Calculated properties

Compound, System, Functional, Remark, Closest-contact distance between adsorbate H and surface F atoms not bonded to each other [Å], Largest Δr(Co–C) upon adsorption [Å], Largest Δr(C–C) upon adsorption [Å]
"CoCp2 adsorbed on fluorinated anatase TiO2(101), with 5.2 terminal F and 5.2 bridging F per nm²", "coverage 0.86 per nm², intact", r²SCAN+rVV10, "a self-trapped state could be lower; the gap nearly closes, so it's sensitive to the cell and method", 2.24, -0.108, -0.019